Calculated properties

Within PBEsol, La2Ni3MnSi4 (#115) is found to have an enthalpy of formation of -0.76 eV per atom. V4Pd (Fmmm) was studied in r²SCAN, where its enthalpy of formation equals -0.10 eV per atom. Within OFR2, Zr2Al2C3 (#12) is found to have an enthalpy of formation of -0.47 eV per atom. Within HSE06, Mg2Zn5Se2Te5 (R3m) (remark: doubtful: it includes the strain energy of another functional's geometry) is found to have an enthalpy of formation of -0.80 eV per atom. VNi3 (P63/mmc) was studied in PBEsol, where its enthalpy of formation equals -0.25 eV per atom. Within LDA, Fe2CoMn3 (#10) (remark: not the ground state; doubtful) is found to have an enthalpy of formation of -0.07 eV per atom. Within vdW-DF-cx, Lu2Pd5PtSi (Cm) (remark: doubtful: it includes the strain energy of another functional's geometry) is found to have an enthalpy of formation of -0.92 eV per atom. Within vdW-DF-cx, Mg3N2 (R-3c) is found to have an enthalpy of formation of -0.98 eV per atom. In experiments on Mg3N2 (Ia-3), the formation enthalpy is -110.7 kcal/mol, or -0.9601 eV/atom (from heat of explosion of lead azide-metal powder mixtures, explosion calorimetry).